Computed values

YSc2N3 (Cmcm), -2.25% uniaxial strain along [010]; DFT-LDA; reciprocal of the direction-averaged inverse hole effective mass 0.338 m0
magnesium cobalt oxide (MgCo3O4) (No. 156); BLYP (remark: not the ground state); largest single-site spin moment (m_max) 2.544 μB